First-principles data

| formula | symmetry | system | functional | remark | result |
|---|---|---|---|---|---|
| an antiparallel bilayer of PtSe2 on HfS2 in AbC BaC stacking | - | sites lettered from the bottom, anions in capitals, strained to a common lattice | optB86b-vdW | not checked against measurements; sensitive to the choice of valence shells | stacking energy ΔE_stack relative to the AbC AcB registry 15.17 meV per unit cell; vdW gap d_vdW (atomic plane to atomic plane) 3.082 angstrom |
| amorphous Si3N4 surface with 4.3 NH2 nm⁻² and 4.3 NH nm⁻² | - | reaction N-H* + HfCl4 → N-HfCl3* + HCl at a full inhibitor layer of butylamine (bound by BuNH2 → C4H11N*; 1.7 per nm²), less one molecule per cell,, surface cell area 1.16 nm² | r2SCAN+rVV10 | not checked against measurements; from a constrained structure, not a true saddle; its edge-sharing tetrahedra may be unusually reactive; one patch of a glass that a learned potential made; the products lie above the transition state; the slab has a lower form | transition-state level, with the zero of energy at the separated reactants -1.69 eV; shift of the transition-state energy by the inhibitor, inhibited less uninhibited surface, each at its best site -0.40 eV |
| F⁻-induced Si–Ge bond scission in the SiGe model cluster SiH2(OH)-Ge(SiH3)3 in water | - | 3 additional explicit water molecules, 1 M etchant, associative mechanism | LC-ωPBE-D3(BJ)/SMD//B3LYP-D4 | this method missed its lab check | G_rel of the reactant complex (RC) at 25 °C, with the infinitely separated reactants set to zero 20.0 kJ mol⁻¹; ΔG‡(TS1) vs. separated reactants (Si–F formation, 25 °C) 45.1 kJ mol⁻¹; G_rel of the 1st intermediate (adduct, T = 25 °C, referenced to separated reactants) 35.3 kJ mol⁻¹; ΔG‡(TS2) with respect to the separated reactants for Si–Ge bond scission at 25 °C 63.5 kJ mol⁻¹; ΔG(IM2) relative to isolated reactants (bond cleaved, new group on central atom, T = 25 °C) 21.9 kJ mol⁻¹; TS3 free energy referenced to the free reactants (H transfer, 25 °C) 35.8 kJ mol⁻¹ |
| α-quartz SiO2 | P3221 | F on O's site next to Mg on Si's site, charge 0, spin 1/2, about C1 symmetry, nucleus: F with 1 Si at 1.63 Å and 1 Mg at 1.95 Å, part of the defect, 2.98 Å from the atom with the most spin | r2SCAN on HSE06 geometries | HSE06, which gave the structure, may spread the hole too far | integrated spin magnetization in the atom's Voronoi volume -0.001 electrons |
| gaseous Sn(NEtMe)3 | - | name: tris(ethylmethylamido)tin | ωB97M-V//ωB97X-D3(BJ) | not checked against measurements | IP_vert 6.67 eV; vertical electron affinity (VEA) 1.50 eV; adiabatic electron affinity Eea 2.35 eV; negative-ion vertical detachment energy 2.76 eV |
| adsorbate-free Cu(111) | - | Mo atom (bonded to O and 4 Cl, and to Cu of the surface) of intact adsorbed MoOCl4, at a coverage of 1.14/nm² | PBEsol ΔSCF on r2SCAN+rVV10 geometries | its lab check passed, but had no case like this; its calibration, in a metal, may not carry over; at best metastable, as a reacted form is lower; less sure for a transition metal in a compound | Mo 3d5/2 binding energy (referenced to the Fermi level, calibrated to one measured line) 229.35 eV |
| bare, unpassivated NiSi(010) (space group No. 62, Pnma setting, b shortest) | - | surface Si atom (bonded to 4 Ni and Si, and to S of the adsorbate; level with the adsorbate-free surface's top heavy atom) beside intact adsorbed SOCl2, at a coverage of 0.89/nm² | r2SCAN ΔSCF on r2SCAN+rVV10 geometries | its lab check passed, but had no case like this; the thin slab distorts; the surface is metastable, as it has a lower form; at best metastable, as a reacted form is lower | Si 2p3/2 binding energy (referenced to the Fermi level, calibrated to one measured line) 99.61 eV; binding energy offset of the silicon 2p3/2 photoemission peak from the substrate's own peak 0.04 eV; Si 2p3/2 CLS in the initial-state approximation, relative to the substrate peak 0.15 eV; relaxation contribution to the Si 2p3/2 chemical shift with respect to the substrate peak -0.11 eV |
| Al2O3 | R-3c, No. 167 | corundum structure, equibiaxial tensile strain in the (10-10) plane, out-of-plane stress relaxed | HSE06 on r2SCAN geometries | past the first instability in r2SCAN; on a coarse k-mesh that may miss the band edges | Eg at the highest stress reached with r2SCAN 5.44 eV |
| IrV2B2 | Pnnm, No. 58 | structure optimized with r2SCAN, axes chosen so that b > a > c | r2SCAN | - | a-axis ρ₀λ figure of merit in the constant-mean-free-path approximation 20.2 ×10⁻¹⁶ Ω m²; ρ₀λ product along b (constant mean free path approximation) 14.2 ×10⁻¹⁶ Ω m²; (ρ₀λ)_c, constant mean free path 9.78 ×10⁻¹⁶ Ω m²; ratio λ/⟨σ⟩ of mean free path to direction-averaged conductivity (constant λ) 13.5 ×10⁻¹⁶ Ω m² |
| bare TiO2 rutile (110) surface | - | surface O atom (bonded to 2 Ti, and to Hf of the adsorbate; level with the adsorbate-free surface's top heavy atom; one of 2 alike) beside the adsorbed product of the step Hf(NMe2)4 → Hf(NMe2)3* + NMe2*, at a coverage of 0.87/nm² | r2SCAN ΔSCF on r2SCAN+rVV10 geometries | its lab check passed, but had no case like this; the product may have lower forms | EB(O 1s) (adsorbate-free surface E_vac = 0, calibrated to one experimental line) 535.73 eV; binding energy offset of the oxygen 1s photoemission peak from the substrate's own peak -0.32 eV; O 1s CLS in the initial-state approximation, relative to the substrate peak -0.43 eV; relaxation contribution to the O 1s chemical shift with respect to the substrate peak 0.11 eV |
| O-atom loss on electron ionization of gaseous NbOCl2 (products: NbCl2⁺ + O + 2 e⁻) | - | - | CCSD(T)//ωB97X-D3(BJ) | not checked against measurements; some of this molecule's thresholds have a large triples correction | thermodynamic threshold (T = 0 K) 15.58 eV |
| HNMe2 adsorbed on GaN(0001), with NH2 on three in four of the top Ga atoms and NH3 on the rest | - | associative (non-dissociative) adsorption at 0.95 nm⁻² | r2SCAN+rVV10 | not checked against measurements; the slab has an unscreened polarization field | adsorption energy, defined as E(adsorbate/surface) − E(surface) − E(free adsorbate) -0.50 eV |